Task: estimate the DFT-r2SCAN result for Pb2CdSnTe4 in P4mm, No. 99 (under biaxial strain of -2.4% in the (110) plane).
Answer: lowest optical phonon at the zone centre (negative if imaginary) -47.38 cm⁻¹

Task: estimate the DFT-PBEsol result for Al5PAs4 in I-4m2.
Answer: lowest optical phonon at the zone centre (negative if imaginary) 72.11 cm⁻¹, mean electronic relative permittivity 9.253, mean lattice thermal conductivity at 300 K 42.12 W/(m K), lattice thermal conductivity across the c axis at 300 K 47.73 W/(m K), mean lattice thermal conductivity at 300 K with a single isotope of each element 42.12 W/(m K) and long-wavelength refractive index (mean over directions) 3.042